| formula | symmetry | system | theory | result |
|---|---|---|---|---|
| CdHgZn6Te8 | Cm | neutral Te vacancy (site 2 of 8), 32-atom cell | HSE06 | calculated maximum bandgap in the neighbourhood of the Fermi energy 1.560 eV; calculated E$_{LUMO}$ − E$_{HOMO}$ 1.560 eV |
| InAlBi2 | I-42d | - | r2SCAN | calculated band gap 0.0 eV |